At the DFT (r2SCAN) level, monoclinic CN$_{5}$Zr$_{6}$ [#12] shows a wavelength (dip in reflectance) of 410 nm and a reflectance (dip in reflectance) of 8 %.